Calculated properties

Task: estimate the rev-vdW-DF2 result for the band of the skeletal bend at N bonded to two C and Mo (mixed with the skeletal bend at Mo bonded to three N and O; torsion of CH3 bonded to N; one mode per cell) at the reacting site before the step O-Mo(NMe2)3* → O-MoH(NMe2)2* + MeN=CH2 (earlier: Mo(NMe2)4 binds at O-H and loses NMe2 as HNMe2) on low-cristobalite SiO2(101) (single-silanol coverage: 4.9 nm⁻²) (1.6 nm² supercell) (remark: such values missed their lab check in r2SCAN+rVV10; less sure, as it couples to atoms that were held).
Answer: ω_harm 294 cm-1